rev-vdW-DF2 gives the band of the symmetric C-H stretch of CH3 bonded to N (6 modes per cell) at the reacting site after the step Ge-O-H* + Hf(NMe2)4 → Ge-O-Hf(NMe2)3* + HNMe2 (earlier: GeCl4 binds at O-H and loses Cl as HCl, then H2O replaces the grafted group's Cl with OH, releasing HCl (three times)) on α-cristobalite SiO₂(101) with a single-silanol density of 4.9 nm⁻² (computational cell 1.6 nm² in area) (remark: such values missed their lab check in r2SCAN+rVV10; the product may have lower forms) a harmonic wavenumber (intensity-weighted mean) of 2859 cm-1.